DFT results

## non-crystalline InGaZnO$_4$, O atom (of a hydroxyl; neighbours In at 2.19 Å (which has 6 O), In at 2.27 Å (5 O); H at 0.981 Å; 0.98 Å from the defect) at interstitial H (charge -1; as a hydroxyl; nearest metals Ga at 2.4 Å, In at 2.5 Å, In at 2.7 Å, In at 2.9 Å and In at 3.1 Å)
DFT (r2SCAN) results
remark: not checked against measurements; a learned potential made the glass; metals trap two of the electrons, and in HSE06 such forms are almost never as stable as charge +1; includes a lasting rearrangement of the glass; without the cell's charged background, about 0.2 eV higher per unit of positive charge; with the core hole its sign may differ
initial-state O 1s binding-energy shift (relative to its element's mean in the defect-free film): 0.65 eV
initial-state O 1s binding-energy shift (relative to the same atom without the defect): 0.85 eV